Computed values

[derived from AMSET without the carriers' screening of phonons (r²SCAN's bands fitted to HSE06's, with spin-orbit coupling), and from the phonons' Boltzmann equation (r²SCAN)] GaO₃Sc in P6₃cm: peak figure of merit with electrons at 900 K for the lattice scaled from 300 K = 0.0456
[r²SCAN+rVV10] Bi₄STe₅ (100) surface in Cm: surface energy = 0.1 J/m²
[G0W0 from r²SCAN] LaO₆Ta₂ in C2/m: narrowing of the bands at the Fermi level by G0W0 from r2SCAN = -13 %, occupied bandwidth by G0W0 from r2SCAN = 1.19 eV, quasiparticle weight Z at the Fermi level by G0W0 from r2SCAN = 0.636
[r²SCAN+rVV10, Reuss's bound at 300 K] sphalerite (zinc sulfide): Reuss bulk modulus at 300 K by r2SCAN with dispersion forces = 79.0 GPa; vs experiment: bulk modulus = 77.6 GPa (zincblende)